First-principles data

Compound	System	Method	Remark	Result
gaseous GeMe2F2⁻	doublet, anion of: difluorodimethylgermane	ωB97X-D3(BJ)	the ion is at best metastable	Ge-C distance (center to ligand) 1.981 Å; Ge-F distance (center to ligand) 1.917 Å; C-Ge-C angle 108 degrees; C-Ge-F angle 94 degrees; F-Ge-F angle 165 degrees
gaseous GeMeCl2⁻	singlet, anion of: dichloro(methyl)germanium	ωB97X-D3(BJ)	-	Ge-C distance 2.011 Å; Ge-Cl distance (center to ligand) 2.324 Å; smallest C-Ge-Cl angle 93 degrees; largest C-Ge-Cl angle 94 degrees; Cl-Ge-Cl angle 98 degrees
gaseous GeEtCl2⁺	singlet, cation of: dichloro(ethyl)germanium	ωB97X-D3(BJ)	-	Ge-C distance (center to ligand) 1.923 Å; Ge-Cl distance (center to ligand) 2.056 Å; C-Ge-Cl angle 123 degrees; Cl-Ge-Cl angle 114 degrees
gaseous GeMe3(NHMe)⁺	doublet, cation of: trimethyl(methylamino)germane	ωB97X-D3(BJ)	-	Ge-C distance (center to ligand) 1.931 Å; Ge-N distance 1.995 Å; smallest C-Ge-C angle 115 degrees; largest C-Ge-C angle 117 degrees; smallest C-Ge-N angle 101 degrees; largest C-Ge-N angle 102 degrees
gaseous Ge(tBu)Cl3	-	PBE0-D3(BJ)	-	Ge-C distance (centre to ligand) 1.963 Å; Ge-Cl distance (centre to ligand) 2.142 Å; intrinsic atomic orbital charge on the central Ge 0.99 e; Bader charge on the central Ge 1.80 e
gaseous GeMe(NMe2)⁺	doublet, cation of: (dimethylamido)(methyl)germanium	ωB97X-D3(BJ)	-	Ge-C distance (center to ligand) 1.956 Å; Ge-N distance 1.750 Å; C-Ge-N angle 119 degrees
gaseous GeMe3(SiCl3)	-	PBE0-D3(BJ)	-	Ge-C distance (centre to ligand) 1.949 Å; Ge-Si distance (centre to ligand) 2.375 Å; intrinsic atomic orbital charge on the central Ge 0.73 e; Bader charge on the central Ge 1.28 e
gaseous GeMe3(SiMe3)⁺	doublet, cation of: trimethyl(trimethylsilyl)germane	ωB97X-D3(BJ)	-	Ge-C distance (center to ligand) 1.933 Å; Ge-Si distance 2.636 Å; C-Ge-C angle 116 degrees; C-Ge-Si angle 101 degrees
gaseous GeMe(OH)3	-	PBE0-D3(BJ)	-	Ge-C distance (centre to ligand) 1.913 Å; Ge-O distance (centre to ligand) 1.769 Å; intrinsic atomic orbital charge on the central Ge 1.55 e; Bader charge on the central Ge 2.26 e
gaseous GeMe3(O2CH)	name: (formato)trimethylgermane	ωB97X-D3(BJ)	-	Ge-C distance (center to ligand) 1.936 Å; shortest Ge-O distance (center to ligand) 1.857 Å; longest Ge-O distance (center to ligand) 2.946 Å; smallest C-Ge-C angle 113 degrees; largest C-Ge-C angle 115 degrees; smallest C-Ge-O angle 82 degrees
gaseous GeMe3(NHtBu)	name: (tert-butylamino)trimethylgermane	ωB97X-D3(BJ)	-	Ge-C distance (center to ligand) 1.950 Å; Ge-N distance 1.847 Å; smallest C-Ge-C angle 109 degrees; largest C-Ge-C angle 110 degrees; smallest C-Ge-N angle 104 degrees; largest C-Ge-N angle 115 degrees
gaseous GeMe3(OtBu)⁺	doublet, cation of: (tert-butoxy)trimethylgermane	ωB97X-D3(BJ)	-	Ge-C distance (center to ligand) 1.928 Å; Ge-O distance 1.969 Å; smallest C-Ge-C angle 115 degrees; largest C-Ge-C angle 117 degrees; smallest C-Ge-O angle 97 degrees; largest C-Ge-O angle 104 degrees